First-principles data

Task: estimate the GGA-PBEsol result for ZrTiAg (I4mm).
Answer: bulk modulus B0 118 GPa

Q: What does HSE give for a fluorine-on-oxygen substitution (F(O)) in Au5 O2 Rb7 (Immm, orthorhombic) (substituted fraction x = 1/4) (remark: doubtful: the cells may differ in a second way, such as a distortion that only some of them made, so their differences needn't come from the stated change)?
A: The calculated largest eigenvalue gap in the neighborhood of the Fermi level is 1.105 eV and the calculated energy separation between the highest filled and lowest empty states is 0.000 eV.

Q: What does GGA-PBEsol give for a silicon-on-gallium substitution (Si(Ga)) (next to 4 N) in Al1 As1 Ga3 N3 (Cm, monoclinic) (dopant: Si, 5.56%)?
A: The density of electronic states g(E) within roughly 0.4 eV on either side of the Fermi level is 0.075 states/eV per atom.

Task: estimate the GGA-PBEsol result for Cd1 Cu2 S4 Si1 (I4̄2m, tetragonal).
Answer: lowest q = 0 optical phonon frequency ν_opt (minus sign if imaginary) 58.35 cm^-1